Crystal	Space group	measured	Functional	Result
MgHfMn2	P4/mmm	-	DFT (r2SCAN)	density 7.18 g/cm³; energy above competing phases 230 meV/atom; cohesive energy 3.55 eV/atom; states at Fermi level 0.63 per eV per atom
Fe9Sn	P-1, #2	-	DFT (r2SCAN)	density 8.23 g/cm³; energy above competing phases 24 meV/atom; cohesive energy 4.50 eV/atom; states at Fermi level 0.60 per eV per atom
BeCN2	Pbcm	-	DFT (r2SCAN)	density 2.19 g/cm³; energy above competing phases 5 meV/atom; cohesive energy 5.84 eV/atom
C2NbOs6Ta	P4/mmm, #123	-	DFT (r2SCAN)	density 17.88 g/cm³; energy above competing phases 458 meV/atom; cohesive energy 7.59 eV/atom; states at Fermi level 0.54 per eV per atom
cesium tetraiodoferrate(III)	Pnma, #62	-	r2SCAN+U+rVV10	density 4.22 g/cm³; energy above competing phases 49 meV/atom
Y10O10Te3SCl2	R3m	-	r2SCAN+rVV10	density 5.32 g/cm³; energy above competing phases 58 meV/atom; cohesive energy 6.62 eV/atom
Cs2Hg2S3	Amm2, #38	-	DFT (r2SCAN)	density 4.52 g/cm³; energy above competing phases 46 meV/atom; cohesive energy 2.39 eV/atom
Al2BaO6Te	P-1, #2	-	DFT (r2SCAN)	density 5.04 g/cm³; energy above competing phases 63 meV/atom; cohesive energy 5.50 eV/atom
Te3ZnZr	Pm, #6	-	r2SCAN+rVV10	density 5.93 g/cm³; energy above competing phases 27 meV/atom; cohesive energy 3.86 eV/atom; states at Fermi level 0.08 per eV per atom
zirconium diphosphide	Pnma, #62	density = 5.098 g/cm³ (X-ray)	r2SCAN+rVV10	density 5.07 g/cm³; cohesive energy 5.47 eV/atom; states at Fermi level 0.127 per eV per atom
Ga3Bi5	P2/m	-	r2SCAN+rVV10	density 8.97 g/cm³; energy above competing phases 15 meV/atom; cohesive energy 2.71 eV/atom; states at Fermi level 0.24 per eV per atom
F4Fe3GaO4	Pmc2_1, #26	-	r2SCAN+U	density 4.39 g/cm³; energy above competing phases 33 meV/atom
Cu3F2O2	P2_1/c, #14	-	r2SCAN+U+rVV10	density 6.06 g/cm³; energy above competing phases 82 meV/atom
Rh5As4P	P21/c	-	r2SCAN+rVV10	density 9.28 g/cm³; energy above competing phases 81 meV/atom; cohesive energy 5.05 eV/atom; states at Fermi level 0.41 per eV per atom
chromium dioxide	Pbcn, #60	CrO2 (rutile, P42/mnm): density = 4.89 g/cm³ (X-ray density)	r2SCAN+U	density 4.96 g/cm³; states at Fermi level 0.211 per eV per atom
Mn2O5Si	C2/c, #15	-	r2SCAN+U	density 4.02 g/cm³